According to LAK on r2SCAN geometries, a Ga atom (neighbours O at 1.81, 1.89, 2.01 and 2.15 Å; H at 1.67 Å; nearest metal Zn at 3.11 Å; 1.67 Å from the defect) at an O vacancy holding one H (charge -1; as H on metal; the missing O was bonded to 1 In and 2 Ga; nearest metals Ga at 1.7 Å, Ga at 1.8 Å, In at 2.5 Å, Ga at 3.4 Å and Zn at 3.4 Å) in non-crystalline InGaZnO4 formed by cooling at 270 kelvin per picosecond (remark: such values missed their lab check; a learned potential made the glass; metals trap two of the electrons, and in HSE06 such forms are almost never as stable as charge +1; includes a lasting rearrangement of the glass) has a ⁷¹Ga C_Q of -22.5 MHz and a η (EFG) of 0.21.